Formula & Space group & Method & Result \\
\hline
Na$_2$AlSi$_3$ON$_5$ & P3$_1$ & r2SCAN meta-GGA & density 3.15 g/cm³; energy above the lowest-energy combination of other phases 34 meV atom⁻¹; crystal binding energy relative to isolated atoms 5.36 eV/atom \\
InAs/AlAsSb (Sb content 62.5%) heterojunction on a (001) In$_{0.64}$Al$_{0.36}$As substrate & - & HSE06 with spin–orbit coupling & barrier height for electrons going from the first layer to the second layer 1.15 eV; barrier height for holes going from the first layer to the second layer 0.0196 eV; calculated E$_g$(first layer) 0.318 eV; calculated E$_g$(second layer) 1.49 eV \\
Th$_4$Cr$_2$Co$_2$Si$_6$CSe$_2$ & I4/mmm & r2SCAN meta-GGA & formation energy per atom -0.86 eV/atom \\
ScZrTiOs$_2$Ir & P4mm & r2SCAN meta-GGA & formation energy per atom -0.77 eV/atom \\